Simulation summary

formula  symmetry  system  theory  result
WMoS₄  C2/m  two-dimensional (2D) nanosheet, 2 layers  PBE+D3(BJ)  mean nearest-neighbour distance 2.403 Å; vertical distance between the top and bottom atoms 9.219 Å; average interlayer spacing 6.075 Å
BiSbSeTe₂  R3m  two-dimensional (2D) nanosheet, 2 layers  PBE+D3(BJ)  mean nearest-neighbour distance 3.013 Å; vertical distance between the top and bottom atoms 17.05 Å; average interlayer spacing 9.900 Å
In₂CTe (11-20)  R3m  5.9 Å film  DFT (PBEsol)  mean nearest-neighbour distance 2.325 Å; film thickness (nucleus to nucleus) 4.730 Å; shortest interatomic distance 2.113 Å
FeMn (110)  Pm-3m  5.9 Å film  r2SCAN meta-GGA  mean nearest-neighbour distance 2.464 Å; film thickness (nucleus to nucleus) 4.605 Å